Computed values

We ran optB86b-vdW on AlS₂ (P-4m2) and found that its magnetic moment is 0.0 μB/atom.

We ran DFT-r2SCAN on Ba₈Au₉Bi₉ (P6₃mc) and found that its magnetic moment is 0.0 μB/atom.

We ran r²SCAN+rVV10 on Ca₅As₃ (P6₃/mcm) (remark: the magnetic order is undecided) and found that its magnetic moment is 0.1 μB/atom.

When RbReO₃S (P2₁/c) is calculated with DFT-r2SCAN, the magnetic moment is 0.0 μB/atom.